Simulation summary

formula, case, theory, remark, result
CH3-terminated amorphous SiO2 (4.1 Si-CH3 nm⁻²), "C atom (in a molecule with no bond to the surface; bonded to 2 H and 2 C; one of 2 alike) of intact adsorbed BuPO3H2, at a coverage of 0.69/nm²", r²SCAN+rVV10, "one small patch, and a learned potential made the glass", interatomic distance between bonded C and H atoms 1.10 Å; C–C bond length 1.52 Å; height above the topmost non-hydrogen atom of the adsorbate-free surface 1.9 Å
bare alpha-Al2O3 (0001), "C atom (in C2H3O2; bonded to 3 H and C) of reacted acetic acid (split into C2H3O2 (on Al) and H (on O)), at a coverage of 0.73/nm²", r²SCAN+rVV10, other products may be lower, interatomic distance between bonded C and H atoms 1.09 Å; C–C bond length 1.50 Å; height above the topmost non-hydrogen atom of the adsorbate-free surface 4.4 Å
hydroxyl-covered monoclinic HfO2(-111) with OH densities of 2.3 nm⁻² (terminal) and 2.3 nm⁻² (bridging), "C atom (in C6H16HfN2; bonded to 3 H and C; C-C 1.53 Å) of the adsorbed product of the step O-H* + O-Hf(NEtMe)3* → (O)2Hf(NEtMe)2* + HNEtMe (earlier: Hf(NEtMe)4 binds at O-H and loses NEtMe as HNEtMe), at a coverage of 0.76/nm²", r²SCAN+rVV10, the product may have lower forms, interatomic distance between bonded C and H atoms 1.09 Å; height above the topmost non-hydrogen atom of the adsorbate-free surface 2.8 Å
O(2×2)/Ru(0001) surface with hcp-site O at 1/4 ML coverage, "C atom (bonded to 3 H and N; one of 2 alike) of intact adsorbed 1,3-dimethylimidazol-2-ylidene, at a coverage of 0.99/nm²", r²SCAN+rVV10, a bond of the surface opens, interatomic distance between bonded C and H atoms 1.09 Å; interatomic distance between bonded C and N atoms 1.47 Å; height above the topmost non-hydrogen atom of the adsorbate-free surface 1.9 Å
"Si(100)-(2×1), with one F on each dimer atom", "C atom (in CH3; bonded to 3 H, and to Si of the surface) of reacted AlMe2Cl (split into CH3AlClF (with F from the slab, on F) and CH3 (on Si)), coverage 0.85 per nm²", r²SCAN+rVV10, other products may be lower, interatomic distance between bonded C and H atoms 1.09 Å; adsorbate–surface C–Si bond length 1.88 Å; height above the topmost non-hydrogen atom of the adsorbate-free surface 0.3 Å
clean Ir(111), "C atom (bonded to H, O and 2 C) of intact adsorbed iPrOH, at a coverage of 0.98/nm²", r²SCAN+rVV10, -, interatomic distance between bonded C and H atoms 1.10 Å; interatomic distance between bonded C and O atoms 1.47 Å; C–C bond length 1.51 Å; height above the topmost non-hydrogen atom of the adsorbate-free surface 3.1 Å
clean Mo(110), "C atom (bonded to H, 2 C and Ru, and to Mo of the surface; C-C 1.52 to 1.53 Å, C-Ru 2.12 Å, C-surface Mo 2.29 Å; one of 2 alike) of intact adsorbed (benzene)(1,3-cyclohexadiene)ruthenium, at a coverage of 0.89/nm²", r²SCAN+rVV10, "partly dissociated, with a bond stretched by over 18%", interatomic distance between bonded C and H atoms 1.15 Å; height above the topmost non-hydrogen atom of the adsorbate-free surface 2.4 Å